Crystal  Space group  Theory  Result
MgAg6Ga2  C2/m  DFT-r2SCAN  Ag 4d partial density of states at the Fermi level per eV per Ag atom 0.049; Ga 4s partial density of states at the Fermi level per eV per Ga atom 0.093; Ga 4p partial density of states at the Fermi level per eV per Ga atom 0.55
UCrB4  Pbam  DFT-r2SCAN  U 6d partial density of states at the Fermi level per eV per U atom 0.16; U 5f partial density of states at the Fermi level per eV per U atom 1.41; Cr 3d partial density of states at the Fermi level per eV per Cr atom 0.70; B 2p partial density of states at the Fermi level per eV per B atom 0.057
CsCoPuSe₃  Cmcm, no. 63  r2SCAN+rVV10  Co 3d partial density of states at the Fermi level per eV per Co atom 0.15; Pu 6d partial density of states at the Fermi level per eV per Pu atom 0.033; Pu 5f partial density of states at the Fermi level per eV per Pu atom 0.52; Se 4p partial density of states at the Fermi level per eV per Se atom 0.026
La2Ni2Ga3Sn  Cmmm  DFT-r2SCAN  Sn 5p partial density of states at the Fermi level per eV per Sn atom 0.31
Sc₂Pd₃  Cmcm, no. 63  DFT-r2SCAN  Sc 3d partial density of states at the Fermi level per eV per Sc atom 0.64; Pd 4d partial density of states at the Fermi level per eV per Pd atom 0.14
Ce₃Sn₇  Cmmm, no. 65  DFT-r2SCAN  Ce 5d partial density of states at the Fermi level per eV per Ce atom 0.30; Ce 4f partial density of states at the Fermi level per eV per Ce atom 0.94; Sn 5s partial density of states at the Fermi level per eV per Sn atom 0.037; Sn 5p partial density of states at the Fermi level per eV per Sn atom 0.25
Mn₂VAl  P4/mmm, no. 123  DFT-r2SCAN  Mn 3d partial density of states at the Fermi level per eV per Mn atom 0.33; V 3d partial density of states at the Fermi level per eV per V atom 0.32; Al 3p partial density of states at the Fermi level per eV per Al atom 0.21
Mg₃Cr₃O₈  R3̄m, no. 166  r2SCAN+U  Cr 3d partial density of states at the Fermi level per eV per Cr atom 0.36; O 2p partial density of states at the Fermi level per eV per O atom 0.066
Ti₂IrB₂  P4/mbm, no. 127  DFT-r2SCAN  Ti 3d partial density of states at the Fermi level per eV per Ti atom 0.69; Ir 5d partial density of states at the Fermi level per eV per Ir atom 0.38; B 2p partial density of states at the Fermi level per eV per B atom 0.095
Ca₄MgRh  C2/c, no. 15  DFT-r2SCAN  Ca 3d partial density of states at the Fermi level per eV per Ca atom 0.50; Rh 4d partial density of states at the Fermi level per eV per Rh atom 0.20
Ni₄InSe₈  F4̄3m, no. 216  DFT-r2SCAN  Ni 3d partial density of states at the Fermi level per eV per Ni atom 0.28; In 5s partial density of states at the Fermi level per eV per In atom 0.028; In 5p partial density of states at the Fermi level per eV per In atom 0.056; Se 4p partial density of states at the Fermi level per eV per Se atom 0.29
Y₈PtIn₂  C2/m, no. 12  DFT-r2SCAN  Y 4d partial density of states at the Fermi level per eV per Y atom 0.96; Pt 5d partial density of states at the Fermi level per eV per Pt atom 0.22; In 5s partial density of states at the Fermi level per eV per In atom 0.016; In 5p partial density of states at the Fermi level per eV per In atom 0.26